WPt2Cu (P4/mmm), -1.5% biaxial strain in the (100) plane; TM; calculated bandgap 0.00 eV
Be4Se3O (P-43m); PET-OMat-S (machine-learned potential); mean atomic volume 14.3 Å3/atom
TiTa4Mo (C2/m); HSE06 hybrid DFT; calculated bandgap 0.00 eV
RbFeIrAs2 (I-4m2); DFT-LDA; net spin moment 0.07 μB per atom
CsLaTe2 (R3m), [11-20] axis strained uniaxially by -1.2%; HSE06 hybrid DFT; calculated minimum direct band gap 2.760 eV; ΔE vs. the undeformed cell 0.678 meV atom⁻¹; uniaxial stress (tension positive) -0.414 GPa
SnSi7 (R3m), biaxial ε∥ = -1%, (0001) plane; GFN1-xTB (tight binding); mean atomic volume 22.7 Å3/atom
ZrGa2 (P6/mmm), +4.5% [0001]/[11-20] shear strain; r²SCAN+SOC; electronic DOS in a window of about ±0.2 eV centered on the Fermi energy 0.171 states/eV per atom; ΔE vs. the undeformed cell 9.426 meV atom⁻¹; shear stress σs 3.782 GPa
Ca3Ga2O6 (I4/mmm), at 6 GPa; HLE17; calculated minimum direct band gap 3.572 eV
CaBi2ZrO6 (R3), under 1.5 GPa; DFT (PBEsol) (remark: without LO-TO splitting); ω_max(Γ) 637 1/cm
Cs2TeCl4I2 (I4/mmm), under 4.5 GPa; DFT (PBEsol); static relative permittivity 9.8
Mg6Ga3Si2Ge (C2), biaxial ε∥ = -2.4%, (001) plane; DFT-LDA; calculated bandgap 0.00 eV
TiZrSnC (P-6m2); r2SCAN meta-GGA; mean atomic volume 16.5 Å3/atom